DFT-r2SCAN predicts that PtYSi3 (space group #10) has an unscreened Drude ħω_p of 3.93 eV, a lowest bare plasma energy over all polarisations of 2.41 eV, a lowest plasmon energy of 17.79 eV, an absorptance averaged over the solar spectrum in the opaque limit of 47 %, a daylight transmission at 10 nm thickness of 29 % and a spectral width of the hyperbolic regime of 0.00 eV. DFT-r2SCAN gives Au12CuPd3 (space group #123) a σ_abs/V for a small spherical nanoparticle in water at λ = 400–700 nm of 22 μm²/μm³ and a σ_abs/V for a small spherical nanoparticle in water at λ = 700–1350 nm of 4.9 μm²/μm³. DFT-r2SCAN gives K8Cr4UO24N2 (space group #2) a mean Bader charge on potassium atoms of 0.89 e, a mean Bader charge on chromium atoms of 2.18 e, a mean Bader charge on uranium atoms of 3.04 e, a mean Bader charge on nitrogen atoms of 0.89 e and a mean Bader charge on oxygen atoms of -0.86 e. DFT-r2SCAN predicts that AuTiZrN (space group #63) has a C11 of 324 GPa, a C12 of 96.3 GPa, a C13 of 141 GPa, a C22 of 258 GPa, a C23 of 168 GPa and a C33 of 310 GPa.